Calculations on a (10-12)-oriented surface of NaHgSb (P63mc) with DFT-r2SCAN (remark: perhaps lowered by a distortion) yield a surface energy of 0.4 J/m2.
With DFT-r2SCAN, we obtain for a (11-1)-oriented surface of Tl4SiS4 (Cc) a surface energy of 0.1 J/m2.
Calculations on a (10-14)-oriented surface of Dy3Ir7B2 (R-3m) with DFT-r2SCAN yield a surface energy of 2.0 J/m2.
With DFT-r2SCAN, we obtain for the (116) surface of MnNi2 (I41/amd) a surface energy of 2.1 J/m2.
With DFT-r2SCAN, we obtain for a (123)-oriented surface of Fe5Co6Ge (Immm) a surface energy of 2.4 J/m2.
Calculations on a (110)-oriented surface of Ca3SnSe4 (P4/mmm) with r2SCAN+rVV10 yield a surface energy of 0.5 J/m2.
With DFT-r2SCAN, we obtain for a (100)-oriented surface of Sc11Ru4 (Fm-3m) a surface energy of 1.6 J/m2.
Calculations on a (11-20)-oriented surface of Mn2NiPtSb2 (R3m) with DFT-r2SCAN yield a surface energy of 1.2 J/m2.